DFT results

compound; symmetry; system; method; remark; result
K1 Na1 O5 Sm1 Ta1; P4/nmm; Ni-on-Ta substitution (Ni_Ta); r2SCAN with HSE06 band edges; "further charges may be stable; 4f levels left out"; "ε(-1/0) − E_v 1.45 eV; E_c − ε(-1/0) 3.63 eV; ε(-2/-1) − E_v 2.72 eV; E_c − ε(-2/-1) 2.35 eV; ε(-3/-2) − E_v 3.90 eV; E_c − ε(-3/-2) 1.17 eV"
MgRu2O6; P42/mnm; -; DFT-r2SCAN; -; atomic volume 10.6 A^3/atom